Task: estimate the RPBE on r2SCAN geometries result for tellurium on a copper site at a coherent twin boundary (CTB) on (111) in Cu [Fm$\bar{3}$m, #225] (remark: not checked against measurements).
Answer: E$_{seg}$ at the site nearest the fault plane, negative for binding -0.066 eV